{"formula": "zincblende magnesium sulphide", "case": "Li substitutional on Mg (LiMg)", "xc": "r2SCAN with HSE06 band edges", "emission bandwidth at 300 K for electron capture by a center of charge 0 [eV]": 0.53}